Relaxed structures from a DFT study of a Ge vacancy near the interface of GeO2 on Ge(001)

They can include metastable forms and reference structures, such as a clean host or a free molecule. Learned potentials proposed many of the starting structures, and made any amorphous part.

A periodic cell (Ge123H6O63), relaxed in HSE06:
192
Lattice="11.3532 0 0 0 11.3532 0 0.4811 -0.3806 28.5721" pbc="T T T"
O 8.191 1.998 0.053
H 4.362 9.285 0.121
O 4.954 4.93 0.236
O 5.817 0.556 0.588
O 3.174 2.838 0.904
O 8.592 8.244 0.854
H 11.154 5.444 1.044
Ge 2.054 7.399 1.347
Ge 7.214 1.331 1.368
Ge 9.782 9.473 1.373
Ge 1.977 1.658 1.482
Ge 3.872 9.155 1.548
Ge 4.277 4.038 1.603
Ge 10.183 4.382 1.564
Ge 7.472 7.112 1.697
Ge 0.21 8.376 2.707
Ge 3.056 11.174 2.746
Ge 8.602 11.159 2.739
Ge 0.17 2.761 2.788
Ge 5.933 2.782 2.881
Ge 2.95 5.631 2.882
Ge 5.751 8.335 2.912
Ge 8.749 5.596 3.08
Ge 10.078 1.274 4.129
Ge 4.492 1.251 4.185
Ge 1.535 9.87 4.179
Ge 1.503 4.184 4.276
Ge 10.222 7.044 4.327
Ge 7.191 9.802 4.26
Ge 7.27 4.169 4.377
Ge 4.468 6.903 4.388
Ge 3.031 2.738 5.571
Ge 2.968 8.409 5.621
Ge 0.115 11.259 5.609
Ge 8.706 2.696 5.678
Ge 8.699 8.399 5.707
Ge 5.855 11.24 5.694
Ge 0.133 5.581 5.811
Ge 5.932 5.558 5.876
Ge 1.568 1.337 6.962
Ge 4.413 9.805 7.029
Ge 7.256 1.305 7.088
Ge 4.416 4.093 7.097
Ge 1.594 7.023 7.114
Ge 10.098 9.864 7.076
Ge 10.008 4.151 7.196
Ge 7.488 6.91 7.348
Ge 2.978 -0.089 8.429
Ge 8.672 -0.097 8.503
Ge 0.177 2.718 8.505
Ge 5.856 2.722 8.515
Ge 3.013 5.567 8.482
Ge 5.866 8.412 8.514
Ge 11.484 8.422 8.498
Ge 7.452 4.346 9.449
Ge 9.821 6.894 9.483
Ge 4.375 1.312 9.848
Ge 1.592 9.843 9.833
Ge 10.109 1.311 9.908
Ge 1.566 4.165 9.893
Ge 4.446 6.984 9.89
Ge 7.231 9.863 9.926
Ge 8.653 2.879 11.124
Ge 11.354 5.615 11.118
Ge 5.948 5.518 11.16
Ge 8.69 8.358 11.208
Ge 0.198 -0.13 11.28
Ge 5.749 -0.087 11.293
Ge 3.007 2.737 11.305
Ge 3.007 8.439 11.257
Ge 7.193 1.452 12.509
Ge 1.508 7.006 12.537
Ge 7.236 6.977 12.644
Ge 10.122 9.789 12.639
Ge 1.616 1.266 12.702
Ge 4.47 4.175 12.66
Ge 10.072 4.184 12.657
Ge 4.367 9.838 12.753
Ge 8.617 -0.013 13.811
Ge 11.542 2.709 14.028
Ge 2.943 5.612 13.981
Ge 5.849 2.741 14.113
Ge 8.664 5.617 14.101
Ge 5.776 8.361 14.099
Ge 11.575 8.382 14.087
Ge 2.978 -0.111 14.257
Ge 7.302 9.88 15.245
Ge 10.04 1.264 15.32
Ge 1.621 4.134 15.421
Ge 7.256 4.189 15.525
Ge 10.161 6.97 15.51
Ge 4.513 1.275 15.613
Ge 4.238 7.024 15.552
Ge 1.542 9.773 15.691
Ge 9.161 8.964 16.509
Ge 10.88 10.785 16.679
Ge 8.936 2.898 16.75
Ge 11.346 5.275 16.831
Ge 5.612 5.461 16.825
Ge 6.016 -0.224 16.855
Ge 3.314 3.041 16.87
Ge 2.939 8.398 17.248
O 10.123 4.08 17.264
O 4.481 4.245 17.459
H 6.918 0.617 17.76
O 6.346 6.431 18.122
O 8.415 8.819 18.12
H 0.601 5.651 18.162
O 10.824 0.14 18.318
O 8.454 2.174 18.297
O 2.511 2.48 18.345
Ge 4.702 9.719 18.355
O 2.094 7.428 18.546
O 3.975 11.064 19.243
O 10.675 7.485 19.299
O 6.766 3.919 19.549
Ge 9.193 8.386 19.613
O 5.516 8.729 19.583
Ge 6.35 7.203 19.69
O 1.1 9.707 19.66
Ge 8.256 3.018 19.801
Ge 0.954 7.975 19.768
Ge 11.082 10.768 19.873
Ge 2.618 2.948 20.02
O 9.655 3.977 20.168
O 3.868 4.135 20.241
O 7.956 7.444 20.376
O 1.137 3.737 20.455
O 9.71 9.832 20.455
Ge 5.514 4.404 20.686
Ge 3.99 0.217 20.896
O 5.628 6.131 20.879
O 11.528 0.671 20.957
O 2.893 1.555 21.025
O 8.033 1.912 21.129
O 5.606 0.701 21.334
Ge 10.976 3.86 21.296
O 1.217 7.546 21.439
O 3.534 10.229 21.899
Ge 6.58 1.919 22.097
O 5.886 3.524 22.149
O 10.918 5.368 22.123
Ge 11.278 1.053 22.637
O 10.705 2.691 22.551
O 5.691 8.395 22.598
Ge 0.426 6.709 22.766
Ge 4.444 9.498 23.185
O 10.139 -0.073 23.267
O 3.391 2.889 23.645
O 10.447 7.521 23.608
O 1.33 0.989 23.669
O 6.985 1.536 23.731
O 7.702 6.41 23.718
Ge 6.117 7.165 23.791
O 1.717 6.277 23.865
H 3.904 3.595 24.047
O 4.669 6.147 23.985
O 3.252 8.633 24.12
O 5.071 10.812 24.145
Ge 6.589 0.115 24.65
Ge 2.102 2.24 24.608
Ge 9.237 6.708 24.608
Ge 3.184 6.948 24.557
O 7.957 10.387 24.629
Ge 9.567 -0.288 24.907
O 0.952 3.505 24.926
O 10.031 5.245 25.148
O 6.043 8.214 25.195
O 10.47 9.781 25.649
H 9.563 0.993 25.716
O 2.807 1.513 26.029
Ge 11.222 4.302 26.014
O 8.733 7.62 26.024
O 6.429 0.666 26.3
O 3.064 6.712 26.285
Ge 7.102 8.002 26.546
O 1.696 10.214 26.525
O 10.351 3.024 26.842
O 0.483 7.752 27.023
Ge 11.54 9.461 26.959
Ge 2.671 0.167 27.108
O 0.853 5.111 27.22
O 6.424 6.597 27.312
Ge 1.75 6.614 27.461
O 6.898 9.445 27.506
O 4.209 10.786 27.494
Ge 5.949 10.934 27.566
O 8.036 4.264 27.751
Ge 9.344 3.211 28.271
O 1.811 0.688 28.534
Ge 6.938 5.417 28.495
O 10.843 9.93 28.495

A periodic cell (Ge123H6O63, net moment 2 μB), relaxed in HSE06:
192
Lattice="11.3532 0 0 0 11.3532 0 0.4811 -0.3806 28.5721" pbc="T T T"
O 8.163 2.012 0.013
H 4.346 9.299 0.098
O 4.977 4.884 0.183
O 5.809 0.549 0.577
O 8.58 8.242 0.837
O 3.163 2.829 0.875
H 11.165 5.42 1.038
Ge 7.207 1.339 1.341
Ge 2.041 7.413 1.315
Ge 9.77 9.476 1.347
Ge 1.973 1.651 1.47
Ge 3.863 9.163 1.526
Ge 4.274 4.03 1.56
Ge 10.185 4.367 1.557
Ge 7.462 7.113 1.685
Ge 0.203 8.388 2.676
Ge 3.051 11.174 2.742
Ge 8.601 11.173 2.706
Ge 0.173 2.746 2.783
Ge 2.94 5.631 2.815
Ge 5.919 2.776 2.853
Ge 5.739 8.349 2.894
Ge 8.746 5.595 3.061
Ge 10.074 1.263 4.12
Ge 4.493 1.25 4.178
Ge 1.528 4.184 4.237
Ge 7.182 9.835 4.225
Ge 1.522 9.872 4.169
Ge 7.258 4.157 4.339
Ge 4.422 6.91 4.332
Ge 10.228 7.052 4.291
Ge 3.028 2.731 5.564
Ge 2.959 8.415 5.614
Ge 8.678 8.409 5.643
Ge 0.104 11.245 5.616
Ge 8.722 2.715 5.652
Ge 0.162 5.577 5.748
Ge 5.86 11.255 5.698
Ge 5.871 5.55 5.784
Ge 1.553 1.344 6.962
Ge 4.418 9.803 7.024
Ge 7.285 1.327 7.081
Ge 4.414 4.101 7.086
Ge 9.977 4.249 7.134
Ge 1.591 7.006 7.1
Ge 10.069 9.834 7.069
Ge 7.441 6.87 7.173
Ge 2.975 -0.089 8.429
Ge 8.676 -0.099 8.501
Ge 5.9 2.768 8.502
Ge 11.49 2.775 8.461
Ge 3.012 5.564 8.487
Ge 5.898 8.362 8.468
Ge 11.446 8.365 8.485
Ge 7.425 4.357 9.677
Ge 9.893 6.848 9.719
Ge 4.406 1.327 9.838
Ge 1.567 9.82 9.825
Ge 10.12 1.325 9.886
Ge 1.571 4.149 9.893
Ge 4.45 6.987 9.886
Ge 7.235 9.836 9.902
Ge 8.7 2.846 11.191
Ge 5.891 5.543 11.246
Ge 11.437 5.579 11.222
Ge 0.194 -0.126 11.27
Ge 5.764 -0.102 11.277
Ge 3.015 2.725 11.3
Ge 3.01 8.443 11.251
Ge 8.656 8.368 11.266
Ge 7.195 1.434 12.526
Ge 1.555 7.013 12.59
Ge 1.624 1.257 12.703
Ge 4.439 4.163 12.702
Ge 10.101 4.166 12.718
Ge 7.219 6.981 12.704
Ge 10.126 9.797 12.653
Ge 4.373 9.843 12.755
Ge 8.621 -0.017 13.836
Ge 2.954 5.611 14.038
Ge 5.849 2.73 14.121
Ge 11.565 2.691 14.06
Ge 8.671 5.611 14.127
Ge 5.771 8.376 14.131
Ge 11.58 8.388 14.102
Ge 2.984 -0.113 14.262
Ge 10.052 1.256 15.339
Ge 7.305 9.885 15.274
Ge 1.625 4.127 15.457
Ge 7.256 4.178 15.534
Ge 10.168 6.971 15.527
Ge 4.515 1.273 15.626
Ge 4.253 7.028 15.588
Ge 1.548 9.776 15.704
Ge 9.164 8.96 16.527
Ge 10.884 10.778 16.694
Ge 8.938 2.893 16.757
Ge 5.629 5.461 16.844
Ge 6.02 -0.215 16.878
Ge 3.328 3.041 16.888
Ge 11.344 5.274 16.853
O 10.103 4.094 17.274
Ge 2.943 8.401 17.261
O 4.493 4.249 17.476
H 6.906 0.633 17.788
O 6.376 6.425 18.138
O 8.417 8.824 18.137
H 0.593 5.644 18.188
O 10.824 0.144 18.327
O 8.459 2.167 18.303
O 2.532 2.47 18.361
Ge 4.7 9.724 18.365
O 2.092 7.429 18.552
O 10.678 7.492 19.309
O 3.973 11.07 19.25
O 6.764 3.912 19.551
Ge 9.198 8.393 19.63
O 5.516 8.727 19.587
Ge 6.36 7.208 19.701
O 1.105 9.713 19.66
Ge 8.258 3.016 19.805
Ge 0.957 7.982 19.775
Ge 11.088 10.775 19.883
Ge 2.624 2.952 20.032
O 9.655 3.978 20.166
O 3.869 4.145 20.253
O 1.137 3.74 20.447
O 7.96 7.456 20.397
O 9.72 9.839 20.469
Ge 5.518 4.406 20.69
Ge 3.991 0.223 20.904
O 5.638 6.132 20.886
O 11.537 0.682 20.959
O 2.897 1.563 21.042
O 8.038 1.912 21.134
O 5.609 0.704 21.334
Ge 10.978 3.868 21.292
O 1.224 7.559 21.445
O 3.532 10.231 21.899
Ge 6.582 1.921 22.099
O 10.919 5.383 22.104
O 5.892 3.527 22.152
Ge 11.282 1.065 22.639
O 10.712 2.704 22.553
O 5.69 8.397 22.59
Ge 0.428 6.716 22.765
Ge 4.443 9.497 23.183
O 10.134 -0.057 23.258
O 10.448 7.526 23.604
O 1.332 0.995 23.673
O 6.984 1.54 23.734
O 3.408 2.885 23.652
O 7.704 6.411 23.708
Ge 6.118 7.165 23.779
O 1.718 6.274 23.86
O 4.672 6.145 23.974
H 3.921 3.59 24.057
O 3.252 8.63 24.115
O 5.067 10.815 24.14
Ge 3.188 6.944 24.549
Ge 6.585 0.116 24.645
Ge 2.109 2.246 24.609
Ge 9.238 6.709 24.601
O 7.952 10.387 24.612
Ge 9.56 -0.285 24.895
O 0.966 3.521 24.914
O 10.036 5.244 25.129
O 6.043 8.216 25.183
O 10.464 9.78 25.622
H 9.552 0.991 25.713
O 2.8 1.524 26.038
Ge 11.226 4.305 26.002
O 8.732 7.617 26.018
O 6.43 0.666 26.295
O 3.067 6.705 26.276
Ge 7.1 8.001 26.536
O 1.689 10.219 26.498
O 10.362 3.02 26.825
Ge 11.535 9.461 26.931
O 0.481 7.753 26.984
Ge 2.666 0.161 27.097
O 0.848 5.116 27.213
O 6.416 6.599 27.3
Ge 1.745 6.621 27.443
O 6.899 9.445 27.494
O 4.206 10.777 27.468
Ge 5.944 10.929 27.555
O 8.076 4.302 27.726
Ge 9.351 3.213 28.251
O 1.806 0.657 28.531
Ge 6.941 5.415 28.475
O 10.829 9.926 28.465

A periodic cell (Ge123H6O63, charge -1, net moment 1 μB), relaxed in HSE06:
192
Lattice="11.3532 0 0 0 11.3532 0 0.4811 -0.3806 28.5721" pbc="T T T"
O 8.164 2.007 0.024
H 4.35 9.293 0.115
O 4.976 4.881 0.193
O 5.809 0.553 0.582
O 8.581 8.23 0.837
O 3.167 2.826 0.881
H 11.152 5.425 1.041
Ge 2.046 7.41 1.341
Ge 7.21 1.334 1.359
Ge 9.77 9.463 1.359
Ge 1.975 1.651 1.486
Ge 3.869 9.16 1.546
Ge 4.276 4.025 1.576
Ge 10.184 4.368 1.575
Ge 7.465 7.108 1.703
Ge 0.201 8.379 2.697
Ge 8.601 11.158 2.717
Ge 0.174 2.746 2.798
Ge 2.947 5.622 2.84
Ge 3.052 11.172 2.756
Ge 5.923 2.775 2.871
Ge 5.744 8.34 2.914
Ge 8.745 5.592 3.083
Ge 10.072 1.254 4.127
Ge 4.494 1.246 4.194
Ge 1.527 9.865 4.185
Ge 1.522 4.185 4.262
Ge 10.228 7.043 4.321
Ge 7.19 9.819 4.25
Ge 7.263 4.152 4.368
Ge 4.436 6.897 4.36
Ge 3.031 2.732 5.576
Ge 2.96 8.401 5.629
Ge 0.104 11.242 5.623
Ge 8.723 2.694 5.667
Ge 8.689 8.402 5.685
Ge 5.863 11.247 5.708
Ge 5.888 5.543 5.829
Ge 0.153 5.569 5.785
Ge 1.559 1.336 6.968
Ge 4.42 9.796 7.033
Ge 7.266 1.326 7.099
Ge 4.42 4.083 7.11
Ge 1.58 7.018 7.125
Ge 10.093 9.832 7.095
Ge 9.966 4.217 7.168
Ge 7.447 6.877 7.251
Ge 2.978 -0.092 8.432
Ge 8.673 -0.1 8.503
Ge 0.15 2.755 8.472
Ge 3.012 5.565 8.487
Ge 5.885 8.38 8.504
Ge 11.441 8.362 8.543
Ge 5.902 2.767 8.551
Ge 7.497 4.444 9.49
Ge 9.772 6.775 9.523
Ge 4.395 1.322 9.833
Ge 1.574 9.828 9.818
Ge 10.108 1.331 9.894
Ge 1.558 4.163 9.897
Ge 4.447 6.978 9.901
Ge 7.247 9.84 9.927
Ge 8.655 2.89 11.131
Ge 5.933 5.509 11.191
Ge 11.384 5.63 11.153
Ge 8.711 8.339 11.217
Ge 0.193 -0.125 11.268
Ge 5.76 -0.092 11.283
Ge 3.012 2.732 11.298
Ge 3.003 8.446 11.255
Ge 7.205 1.453 12.505
Ge 1.529 7.003 12.562
Ge 10.114 9.797 12.638
Ge 1.617 1.264 12.694
Ge 4.454 4.178 12.676
Ge 10.09 4.182 12.666
Ge 7.228 6.986 12.656
Ge 4.373 9.841 12.75
Ge 8.622 -0.007 13.819
Ge 11.551 2.704 14.033
Ge 2.95 5.614 14.009
Ge 5.851 2.738 14.107
Ge 8.665 5.615 14.099
Ge 5.779 8.369 14.108
Ge 11.576 8.391 14.087
Ge 2.981 -0.11 14.253
Ge 10.048 1.267 15.326
Ge 7.305 9.887 15.253
Ge 1.619 4.133 15.433
Ge 7.258 4.186 15.523
Ge 10.16 6.973 15.507
Ge 4.514 1.279 15.611
Ge 4.249 7.028 15.567
Ge 1.543 9.776 15.691
Ge 9.161 8.963 16.512
Ge 10.88 10.784 16.68
Ge 8.942 2.904 16.751
Ge 11.342 5.28 16.832
Ge 5.622 5.462 16.83
Ge 6.019 -0.214 16.859
Ge 3.322 3.047 16.872
Ge 2.94 8.401 17.248
O 10.113 4.095 17.287
O 4.485 4.253 17.474
H 6.907 0.625 17.777
O 6.371 6.417 18.136
O 8.417 8.82 18.13
H 0.601 5.662 18.162
O 10.825 0.144 18.322
O 8.463 2.173 18.302
Ge 4.701 9.722 18.347
O 2.528 2.475 18.353
O 2.101 7.443 18.566
O 3.974 11.064 19.247
O 10.679 7.497 19.326
O 6.754 3.904 19.552
Ge 9.194 8.397 19.622
O 5.515 8.729 19.581
Ge 6.358 7.209 19.69
O 1.102 9.723 19.688
Ge 8.253 3.015 19.801
Ge 0.96 7.991 19.781
Ge 11.077 10.781 19.878
Ge 2.619 2.949 20.022
O 9.64 3.986 20.183
O 3.859 4.144 20.264
O 1.13 3.73 20.45
O 7.957 7.459 20.392
O 9.706 9.847 20.464
Ge 5.512 4.408 20.688
Ge 3.988 0.218 20.897
O 5.637 6.133 20.882
O 11.516 0.691 20.958
O 2.893 1.558 21.033
O 8.032 1.911 21.134
O 5.602 0.703 21.342
Ge 10.973 3.867 21.295
O 1.229 7.559 21.452
O 3.533 10.23 21.903
Ge 6.577 1.923 22.099
O 10.926 5.38 22.112
O 5.886 3.529 22.153
Ge 11.275 1.067 22.639
O 10.707 2.708 22.561
O 5.695 8.398 22.599
Ge 0.434 6.715 22.768
Ge 4.444 9.497 23.186
O 10.129 -0.053 23.265
O 10.452 7.523 23.61
O 1.326 0.994 23.672
O 6.978 1.541 23.735
O 3.4 2.879 23.655
O 7.708 6.411 23.715
Ge 6.123 7.166 23.789
O 1.724 6.272 23.862
O 4.676 6.146 23.979
H 3.908 3.59 24.055
O 3.255 8.628 24.12
O 5.068 10.812 24.146
Ge 2.102 2.24 24.615
Ge 9.243 6.708 24.61
Ge 3.19 6.942 24.558
O 7.952 10.39 24.616
Ge 6.584 0.118 24.65
Ge 9.56 -0.285 24.904
O 0.961 3.514 24.926
O 10.038 5.242 25.138
O 6.049 8.212 25.195
O 10.469 9.78 25.625
H 9.551 0.99 25.724
O 2.801 1.516 26.038
Ge 11.225 4.303 26.017
O 8.735 7.62 26.023
O 6.429 0.665 26.3
O 3.073 6.698 26.283
O 1.686 10.223 26.502
Ge 7.104 7.996 26.55
O 10.359 3.021 26.839
Ge 11.537 9.454 26.938
O 0.494 7.748 26.968
Ge 2.667 0.16 27.109
O 0.855 5.115 27.218
O 6.425 6.592 27.311
Ge 1.754 6.62 27.461
O 6.905 9.447 27.497
O 4.208 10.771 27.464
Ge 5.946 10.929 27.565
O 8.072 4.294 27.734
Ge 9.35 3.212 28.272
O 1.809 0.66 28.54
Ge 6.943 5.408 28.494
O 10.831 9.91 28.47

A periodic cell (Ge123H6O63, charge -2), relaxed in HSE06:
192
Lattice="11.3532 0 0 0 11.3532 0 0.4811 -0.3806 28.5721" pbc="T T T"
H 4.342 9.32 0.108
O 4.996 4.854 0.159
O 5.799 0.56 0.571
O 8.574 8.236 0.824
O 3.157 2.832 0.856
H 11.149 5.42 1.029
Ge 7.203 1.352 1.344
Ge 2.045 7.432 1.335
Ge 9.762 9.473 1.346
Ge 1.975 1.658 1.487
Ge 3.87 9.18 1.542
Ge 4.274 4.028 1.553
Ge 10.184 4.369 1.582
Ge 7.461 7.12 1.708
Ge 0.197 8.398 2.683
Ge 8.601 11.181 2.692
Ge 0.179 2.749 2.803
Ge 2.948 5.631 2.811
Ge 3.051 11.184 2.765
Ge 5.91 2.779 2.858
Ge 5.738 8.36 2.914
Ge 8.743 5.6 3.084
Ge 10.069 1.257 4.126
Ge 4.493 1.256 4.205
Ge 1.54 4.197 4.25
Ge 1.522 9.874 4.188
Ge 7.191 9.857 4.228
Ge 4.418 6.905 4.343
Ge 10.237 7.063 4.304
Ge 7.249 4.15 4.352
Ge 3.034 2.746 5.588
Ge 2.956 8.406 5.633
Ge 8.673 8.424 5.64
Ge 0.097 11.246 5.633
Ge 8.732 2.714 5.656
Ge 5.871 11.264 5.718
Ge 0.161 5.571 5.757
Ge 5.876 5.561 5.797
Ge 1.539 1.362 6.977
Ge 4.436 9.788 7.038
Ge 7.276 1.354 7.108
Ge 4.44 4.095 7.119
Ge 9.883 4.334 7.138
Ge 1.568 7.018 7.126
Ge 10.082 9.817 7.093
Ge 7.529 6.815 7.166
Ge 2.975 -0.088 8.434
Ge 8.675 -0.097 8.501
Ge 11.442 2.82 8.45
Ge 3.011 5.567 8.488
Ge 5.942 8.324 8.469
Ge 5.953 2.824 8.584
Ge 11.392 8.314 8.561
Ge 7.578 4.518 9.56
Ge 9.719 6.685 9.582
Ge 4.418 1.337 9.816
Ge 1.556 9.807 9.801
Ge 10.1 1.349 9.894
Ge 1.547 4.168 9.899
Ge 4.473 6.965 9.898
Ge 7.257 9.817 9.916
Ge 8.639 2.88 11.162
Ge 5.929 5.484 11.22
Ge 11.394 5.631 11.187
Ge 8.713 8.326 11.235
Ge 3.01 8.439 11.242
Ge 0.192 -0.126 11.256
Ge 5.763 -0.104 11.268
Ge 3.013 2.726 11.289
Ge 7.209 1.428 12.516
Ge 1.548 6.995 12.575
Ge 10.11 9.798 12.639
Ge 1.619 1.258 12.689
Ge 4.441 4.177 12.691
Ge 10.101 4.161 12.684
Ge 7.214 6.983 12.672
Ge 4.376 9.835 12.743
Ge 8.621 -0.019 13.835
Ge 11.561 2.692 14.045
Ge 2.95 5.608 14.032
Ge 5.846 2.724 14.105
Ge 8.666 5.607 14.099
Ge 5.775 8.369 14.121
Ge 11.58 8.391 14.084
Ge 2.983 -0.117 14.249
Ge 10.053 1.258 15.334
Ge 7.308 9.877 15.269
Ge 1.618 4.124 15.45
Ge 7.258 4.175 15.52
Ge 10.163 6.966 15.503
Ge 4.514 1.273 15.613
Ge 4.254 7.021 15.58
Ge 1.544 9.77 15.693
Ge 9.163 8.949 16.519
Ge 10.88 10.773 16.685
Ge 8.945 2.9 16.75
Ge 11.337 5.275 16.837
Ge 5.629 5.453 16.836
Ge 6.02 -0.215 16.867
Ge 3.328 3.044 16.875
Ge 2.939 8.392 17.249
O 10.102 4.098 17.306
O 4.49 4.248 17.491
H 6.894 0.623 17.8
O 8.424 8.808 18.143
H 0.589 5.667 18.168
O 6.387 6.399 18.151
O 10.82 0.138 18.331
O 8.469 2.168 18.308
Ge 4.698 9.716 18.343
O 2.541 2.464 18.363
O 2.105 7.439 18.583
O 3.967 11.056 19.251
O 10.682 7.49 19.355
O 6.742 3.889 19.555
Ge 9.197 8.393 19.637
O 5.513 8.723 19.583
Ge 6.362 7.208 19.693
O 1.101 9.723 19.704
Ge 8.249 3.012 19.799
Ge 0.965 7.99 19.791
Ge 11.075 10.779 19.884
Ge 2.618 2.947 20.026
O 9.625 3.997 20.197
O 3.847 4.153 20.284
O 1.121 3.719 20.445
O 7.955 7.462 20.41
O 9.707 9.845 20.479
Ge 5.506 4.408 20.689
Ge 3.986 0.215 20.895
O 5.643 6.131 20.89
O 11.519 0.693 20.962
O 2.898 1.561 21.043
O 8.031 1.909 21.135
O 5.601 0.697 21.344
Ge 10.968 3.871 21.293
O 1.241 7.563 21.465
O 3.528 10.231 21.907
Ge 6.574 1.921 22.095
O 10.932 5.384 22.109
O 5.882 3.526 22.154
Ge 11.274 1.074 22.64
O 10.702 2.712 22.56
O 5.695 8.401 22.596
Ge 0.439 6.716 22.772
Ge 4.443 9.497 23.185
O 10.123 -0.041 23.263
O 10.454 7.526 23.607
O 1.325 1.002 23.673
O 6.975 1.544 23.732
O 3.4 2.885 23.657
O 7.711 6.414 23.709
Ge 6.125 7.167 23.783
O 1.727 6.268 23.865
O 4.679 6.145 23.971
H 3.911 3.593 24.057
O 3.256 8.625 24.117
O 5.065 10.815 24.142
Ge 6.581 0.12 24.648
Ge 2.1 2.25 24.618
Ge 9.244 6.712 24.608
Ge 3.195 6.939 24.559
O 7.948 10.392 24.606
Ge 9.554 -0.283 24.901
O 0.957 3.524 24.916
O 10.04 5.245 25.127
O 6.05 8.212 25.188
O 10.466 9.778 25.605
H 9.543 0.987 25.727
O 2.793 1.533 26.045
Ge 11.227 4.311 26.016
O 8.734 7.625 26.017
O 6.429 0.672 26.294
O 3.084 6.692 26.28
Ge 7.102 7.999 26.549
O 1.674 10.246 26.475
O 10.364 3.027 26.834
O 0.51 7.755 26.922
Ge 11.537 9.458 26.919
Ge 2.662 0.166 27.106
O 0.859 5.127 27.209
O 6.421 6.6 27.31
O 4.207 10.769 27.425
Ge 1.76 6.632 27.46
O 6.911 9.459 27.479
Ge 5.941 10.934 27.558
O 8.103 4.338 27.717
Ge 9.352 3.226 28.27
O 10.822 9.908 28.444
O 1.811 0.645 28.543
Ge 6.948 5.415 28.496
O 8.612 1.652 28.562
